Calculated properties

compound, case, functional, remark, result
InGaZnO4 in the amorphous phase, "Zn atom (bonded to 4 O; 3.49 Å from the defect) at interstitial H (charge -1; as H on metal; nearest metals Zn at 1.8 Å, Ga at 1.8 Å, In at 2.1 Å, In at 2.7 Å and Zn at 3.1 Å)", r2SCAN meta-GGA, such values missed their lab check; a learned potential made the glass; usually not the lowest form at this charge, ⁶⁷Zn quadrupolar coupling constant C_Q 21.2 MHz; EFG tensor asymmetry 0.75
amorphous Ga-Zn-O with Ga:Zn = 5:1, "Zn atom (bonded to 5 O at 2.05 to 2.11 Å), melt-quench model no. 2, without defects", HSE06 on r²SCAN geometries, such values missed their lab check; a learned potential made the glass, ⁶⁷Zn quadrupolar coupling constant C_Q 11.9 MHz
"In-Ga-Zn oxide (amorphous, 1:1:2 metal atomic ratio)", "Zn atom (bonded to 5 O at 1.97 to 2.38 Å), melt-quench model no. 5, without defects", HSE06 on r²SCAN geometries, such values missed their lab check; a learned potential made the glass, ⁶⁷Zn quadrupolar coupling constant C_Q -12.2 MHz
"In-Ga-Zn oxide (amorphous, 2:2:1 metal atomic ratio)", "Zn atom (bonded to 5 O at 1.93 to 2.21 Å), melt-quench model no. 4, without defects", r²SCAN with semicore states, such values missed their lab check; a learned potential made the glass, ⁶⁷Zn quadrupolar coupling constant C_Q -19.3 MHz
amorphous In-Zn-O with In:Zn = 2:1, "Zn atom (bonded to 4 O; 3.06 Å from the defect) at interstitial H (charge -1; as H on metal; nearest metals In at 1.8 Å, In at 2.1 Å, In at 2.7 Å, Zn at 3.1 Å and Zn at 3.4 Å)", LAK on r²SCAN geometries, such values missed their lab check; a learned potential made the glass; usually not the lowest form at this charge, ⁶⁷Zn quadrupolar coupling constant C_Q 20.5 MHz
amorphous In-Zn-O with In:Zn = 1:2, "Zn atom (bonded to 4 O; 2.52 Å from the defect) (the higher in coupling of 2 such) at interstitial H (charge -1; as a hydroxyl; nearest metals Zn at 2.5 Å, Zn at 2.5 Å, In at 2.5 Å, Zn at 2.6 Å and Zn at 2.8 Å)", LAK on r²SCAN geometries, "such values missed their lab check; a learned potential made the glass; metals trap two of the electrons, and in HSE06 such forms are almost never as stable as charge +1; the sign means little, as η is near 1", ⁶⁷Zn quadrupolar coupling constant C_Q 13.5 MHz
"In-Ga-Zn oxide (amorphous, 1:3:6 metal atomic ratio)", "Zn atom (bonded to 4 O; 3.01 Å from the defect) at interstitial H (charge +1; as a hydroxyl; nearest metals Zn at 2.4 Å, Ga at 2.5 Å, Zn at 2.6 Å, Zn at 2.8 Å and Zn at 2.9 Å)", r2SCAN meta-GGA, such values missed their lab check; a learned potential made the glass, ⁶⁷Zn quadrupolar coupling constant C_Q 13.4 MHz; EFG tensor asymmetry 0.15
amorphous In-Ga-Zn oxide (In:Ga:Zn = 5:1:3), "Zn atom (bonded to 4 O; 3.75 Å from the defect) at an O vacancy (charge 0; the missing O was bonded to 2 In and 1 Zn; nearest metals In at 1.4 Å, In at 2.1 Å, Zn at 2.2 Å, In at 3.2 Å and Zn at 3.3 Å)", LAK on r²SCAN geometries, "such values missed their lab check; a learned potential made the glass; the sign means little, as η is near 1", ⁶⁷Zn quadrupolar coupling constant C_Q -14.5 MHz
"In-Ga-Zn oxide (amorphous, 1:1:4 metal atomic ratio)", "Zn atom (neighbours O at 1.91, 1.96 and 2.02 Å; H at 1.65 Å; nearest metal Zn at 3.01 Å; 1.65 Å from the defect) at an O vacancy holding two H (charge 0; as two H on metals; the missing O was bonded to 4 Zn; nearest metals Zn at 1.9 Å, Zn at 2.0 Å, Zn at 2.1 Å, Zn at 2.1 Å and Zn at 3.7 Å)", HSE06 on r²SCAN geometries, such values missed their lab check; a learned potential made the glass; includes a lasting rearrangement of the glass, ⁶⁷Zn quadrupolar coupling constant C_Q -14.1 MHz; EFG tensor asymmetry 0.33
amorphous In-Ga-Zn oxide (In:Ga:Zn = 5:1:6), "Zn atom (bonded to 4 O; 2.93 Å from the defect) at interstitial H (charge -1; as H on metal; nearest metals Ga at 1.6 Å, Ga at 2.4 Å, Zn at 2.4 Å, Zn at 2.9 Å and In at 3.2 Å)", HSE06 on r²SCAN geometries, such values missed their lab check; a learned potential made the glass; usually not the lowest form at this charge, ⁶⁷Zn quadrupolar coupling constant C_Q 29.9 MHz
amorphous In-Zn oxide (In:Zn = 1:3), "Zn atom (bonded to 4 O; 3.58 Å from the defect) (the lower in coupling of 2 such) at interstitial H (charge -1; as H on metal; nearest metals Zn at 1.7 Å, Zn at 1.7 Å, Zn at 2.6 Å, Zn at 2.6 Å and Zn at 2.7 Å)", HSE06 on r²SCAN geometries, "such values missed their lab check; a learned potential made the glass; usually not the lowest form at this charge; the sign means little, as η is near 1", ⁶⁷Zn quadrupolar coupling constant C_Q -24.2 MHz
amorphous Ga-Zn-O with Ga:Zn = 1:5, "Zn atom (bonded to 4 O; 2.72 Å from the defect) at interstitial H (charge -1; as a hydroxyl; nearest metals Zn at 2.4 Å, Zn at 2.4 Å, Zn at 2.6 Å, Zn at 2.6 Å and Zn at 2.7 Å)", LAK on r²SCAN geometries, "such values missed their lab check; a learned potential made the glass; metals trap two of the electrons, and in HSE06 such forms are almost never as stable as charge +1; includes a lasting rearrangement of the glass", ⁶⁷Zn quadrupolar coupling constant C_Q 17.9 MHz